Simulation summary

Crystal & Symmetry & System & Theory & Remark & Result \\
\hline
LaRu$_{2}$P$_{2}$ & No. 139 & (101) surface, 3.8 Å film & DFT-r2SCAN & doubtful: it includes the strain energy of another functional's geometry & specific surface energy 1.62 J/m^2 \\
GaAl$_{4}$As$_{5}$ & No. 44 & (100) surface, 8.1 Å film & DFT-PBE & - & mean nearest-neighbour (NN) spacing 2.462 angstrom; extent of the slab's atomic coordinates along the surface normal 6.602 angstrom; shortest interatomic contact 2.448 angstrom \\